Simulation summary

We ran r2SCAN+rVV10 on NbAgSiS4 (P4122, tetragonal) (remark: the magnetic order is undecided) and found that its net spin moment is 0.00 μB per atom.

When Be4SiC3 (R-3m, rhombohedral) is calculated with diffusion Monte Carlo on cohesion (with LDA's fixed nodes, against r2SCAN), the DMC correction to the cohesive energy is -0.22 eV atom⁻¹.